Computed values

* OH-functionalized amorphous SiO2 at 4.1 OH/nm², etch step (*O)3SiF + HBr(g) → (*O)2SiBrF + *OH (HBr breaking the Si-O back bond), at the Si that starts bonded to F at 1.58, O at 1.60, O at 1.61 and O at 1.63 Å, whose 1.63 Å bond breaks, 1.45 nm² cell: r²SCAN+rVV10 (remark: one patch of a glass that a learned potential made; one site of one small amorphous model; the reference surface relaxed to a lower form; the surface is metastable, as it has a lower form) Si-Br distance at the transition state (a bond that the reaction forms) 2.36 Å, O-H distance at the transition state (a bond that the reaction forms) 0.97 Å, scissile Br–H bond length in the transition structure 2.37 Å, scissile Si–O bond length in the transition structure 2.09 Å
* Si(100)-(2×1) surface with every surface dimer terminated by one Cl per atom, etch step (*Si)2(*SiCl)SiCl + Br(g) → Si-Br-Si, with the radical bridging the two atoms whose bond has parted (Br• breaking the Si-Si dimer bond), 1.18 nm² cell: r²SCAN+rVV10 (remark: other bonds change too; the saddle covers only part of the step) r(Si-Br) at the TS, bond formed 3.44 Å, Si–Si distance at the saddle point, bond broken by the reaction 2.44 Å, lower-bound estimate of the imaginary harmonic frequency at the transition state 81 cm^-1